Computed values

| Formula | System | Theory | Remark | Result |
|---|---|---|---|---|
| amorphous InGaZnO4 | 11 O atoms (those within 4 Å of the defect) at an O vacancy (charge +2; the missing O was bonded to 4 Zn; nearest metals Zn at 2.3 Å, Zn at 2.4 Å, Zn at 2.4 Å, Zn at 3.3 Å and Zn at 3.4 Å) | r2SCAN meta-GGA | not checked against measurements; a learned potential made the glass; without the cell's charged background, about 0.2 eV higher per unit of positive charge | initial-state ⟨EB(defect) − EB(no defect)⟩ for the O 1s level of the same atoms 0.12 eV |
| amorphous 2:3:1 indium-gallium-zinc oxide | 102 O atoms, defect-free quenched configuration #3 | r2SCAN meta-GGA | not checked against measurements; a learned potential made the glass | initial-state O 1s BE shift vs. the overall O mean, averaged over the 4 atoms with 3 In and 1 Zn nearest neighbors -0.09 eV; initial-state O 1s BE shift vs. the overall O mean, averaged over the 23 atoms with 1 In and 2 Ga nearest neighbors -0.06 eV; mean O 1s core-level binding-energy shift for the 3 sites with 1 In, 2 Ga and 1 Zn nearest neighbors (initial state, relative to the mean of all O sites) 0.62 eV; initial-state O 1s BE shift vs. the overall O mean, averaged over the 4 atoms with 1 In and 3 Ga nearest neighbors 0.37 eV; mean O 1s core-level binding-energy shift for the 9 sites with 1 In, 1 Ga and 1 Zn nearest neighbors (initial state, relative to the mean of all O sites) -0.20 eV; mean O 1s core-level binding-energy shift for the 4 sites with 1 In, 1 Ga and 2 Zn nearest neighbors (initial state, relative to the mean of all O sites) 0.17 eV |
| In-Ga-O in the amorphous phase (In:Ga at. ratio 2:1) | 13 O atoms (those within 4 Å of the defect) at an O vacancy holding one H (charge +1; as H on metal; the missing O was bonded to 1 In and 2 Ga; nearest metals Ga at 1.8 Å, Ga at 2.0 Å, In at 2.6 Å, In at 3.3 Å and In at 3.3 Å) | r2SCAN meta-GGA | not checked against measurements; a learned potential made the glass; without the cell's charged background, about 0.2 eV higher per unit of positive charge | initial-state ⟨EB(defect) − EB(no defect)⟩ for the O 1s level of the same atoms 0.11 eV |
| Ga-Zn-O in the amorphous phase (Ga:Zn at. ratio 2:1) | 12 O atoms (those within 4 Å of the defect) at an O vacancy (charge +2; the missing O was bonded to 2 Ga and 1 Zn; nearest metals Ga at 2.3 Å, Zn at 2.3 Å, Ga at 2.4 Å, Ga at 3.1 Å and Ga at 3.4 Å) | r2SCAN meta-GGA | not checked against measurements; a learned potential made the glass; without the cell's charged background, about 0.2 eV higher per unit of positive charge | initial-state ⟨EB(defect) − EB(no defect)⟩ for the O 1s level of the same atoms 0.38 eV |
| amorphous 2:1:3 indium-gallium-zinc oxide | 12 O atoms (those within 4 Å of the defect) at an O vacancy (charge 0; the missing O was bonded to 1 In, 1 Ga and 1 Zn; nearest metals Ga at 1.7 Å, Zn at 1.7 Å, In at 2.2 Å, In at 3.0 Å and Zn at 3.3 Å) | r2SCAN meta-GGA | not checked against measurements; a learned potential made the glass | initial-state ⟨EB(defect) − EB(no defect)⟩ for the O 1s level of the same atoms 0.03 eV |
| In-Zn-O in the amorphous phase (In:Zn at. ratio 1:3) | 12 O atoms (those within 4 Å of the defect) at an O vacancy (charge +2; the missing O was bonded to 4 Zn; nearest metals Zn at 1.8 Å, Zn at 1.9 Å, Zn at 2.0 Å, Zn at 2.1 Å and Zn at 3.0 Å) | r2SCAN meta-GGA | not checked against measurements; a learned potential made the glass; without the cell's charged background, about 0.2 eV higher per unit of positive charge | initial-state ⟨EB(defect) − EB(no defect)⟩ for the O 1s level of the same atoms 0.22 eV |
| amorphous 5:1:6 indium-gallium-zinc oxide | 12 non-hydroxyl O atoms (those within 4 Å of the defect) at interstitial H (charge +1; as a hydroxyl; nearest metals Zn at 2.4 Å, Zn at 2.4 Å, In at 2.6 Å, Ga at 2.7 Å and In at 2.9 Å) | r2SCAN meta-GGA | not checked against measurements; a learned potential made the glass; without the cell's charged background, about 0.2 eV higher per unit of positive charge | initial-state ⟨EB(defect) − EB(no defect)⟩ for the O 1s level of the same atoms 0.14 eV |
| amorphous 1:1:2 indium-gallium-zinc oxide | 90 O atoms, defect-free quenched configuration #7 | r2SCAN meta-GGA | not checked against measurements; a learned potential made the glass | initial-state O 1s BE shift vs. the overall O mean, averaged over the 5 atoms with 2 Ga and 1 Zn nearest neighbors 0.24 eV; initial-state O 1s BE shift vs. the overall O mean, averaged over the 7 atoms with 1 Ga and 2 Zn nearest neighbors -0.17 eV; initial-state O 1s BE shift vs. the overall O mean, averaged over the 8 atoms with 1 Ga and 3 Zn nearest neighbors 0.20 eV; initial-state O 1s BE shift vs. the overall O mean, averaged over the 4 atoms with 2 In and 1 Ga nearest neighbors 0.01 eV; mean O 1s core-level binding-energy shift for the 5 sites with 2 In, 1 Ga and 1 Zn nearest neighbors (initial state, relative to the mean of all O sites) 0.12 eV; initial-state O 1s BE shift vs. the overall O mean, averaged over the 9 atoms with 2 In and 2 Zn nearest neighbors -0.07 eV |
| amorphous 1:3:6 indium-gallium-zinc oxide | 10 non-hydroxyl O atoms (those within 4 Å of the defect) at interstitial H (charge +1; as a hydroxyl; nearest metals Zn at 2.3 Å, Zn at 2.4 Å, Ga at 2.5 Å, Zn at 2.6 Å and Ga at 2.7 Å) | r2SCAN meta-GGA | not checked against measurements; a learned potential made the glass; without the cell's charged background, about 0.2 eV higher per unit of positive charge | initial-state ⟨EB(defect) − EB(no defect)⟩ for the O 1s level of the same atoms 0.14 eV |
| amorphous 4:1:1 indium-gallium-zinc oxide | 9 non-hydroxyl O atoms (those within 4 Å of the defect) at interstitial H (charge +1; as a hydroxyl; nearest metals Zn at 2.3 Å, Ga at 2.5 Å, In at 2.6 Å, In at 3.4 Å and In at 3.4 Å) | r2SCAN meta-GGA | not checked against measurements; a learned potential made the glass; includes a lasting rearrangement of the glass; without the cell's charged background, about 0.2 eV higher per unit of positive charge | initial-state ⟨EB(defect) − EB(no defect)⟩ for the O 1s level of the same atoms -0.12 eV |
| amorphous Ga2O3 | 25 non-hydroxyl O atoms (those within 4 Å of the defect) at an O vacancy holding two H (charge +2; as one H on metal and a hydroxyl; the missing O was bonded to 3 Ga; nearest metals Ga at 1.9 Å, Ga at 2.3 Å, Ga at 2.5 Å, Ga at 2.7 Å and Ga at 2.9 Å) | r2SCAN meta-GGA | not checked against measurements; a learned potential made the glass; without the cell's charged background, about 0.2 eV higher per unit of positive charge | initial-state ⟨EB(defect) − EB(no defect)⟩ for the O 1s level of the same atoms 0.21 eV |
| amorphous Ga-Zn oxide (Ga:Zn = 1:1) | 12 non-hydroxyl O atoms (those within 4 Å of the defect) at interstitial H (charge +1; as a hydroxyl; nearest metals Zn at 2.3 Å, Ga at 2.3 Å, Zn at 2.4 Å, Ga at 2.6 Å and Ga at 2.6 Å) | r2SCAN meta-GGA | not checked against measurements; a learned potential made the glass; without the cell's charged background, about 0.2 eV higher per unit of positive charge | initial-state ⟨EB(defect) − EB(no defect)⟩ for the O 1s level of the same atoms 0.12 eV |
| amorphous In-Ga-Zn oxide (In:Ga:Zn = 10:1:1) | 13 O atoms (those within 4 Å of the defect) at an O vacancy (charge +2; the missing O was bonded to 2 In and 1 Zn; nearest metals Zn at 1.9 Å, In at 2.2 Å, In at 2.3 Å, In at 3.2 Å and In at 3.5 Å) | r2SCAN meta-GGA | not checked against measurements; a learned potential made the glass; without the cell's charged background, about 0.2 eV higher per unit of positive charge | initial-state ⟨EB(defect) − EB(no defect)⟩ for the O 1s level of the same atoms 0.29 eV |